First-principles data

| compound | space group | functional | result |
|---|---|---|---|
| ThCr2Si2-type BaRu2As2 | No. 139 | PBE | volume 21.7 Å³/atom |
| Ag2FeGaS4 | No. 82 | r2SCAN+rVV10 | volume 21.0 Å³/atom |
| PrTiO2N | No. 33 | PBE | formation energy -2.61 eV/atom |
| Ba2CuUO6 | No. 87 | r2SCAN+U | net magnetic moment 0.00 μB/atom |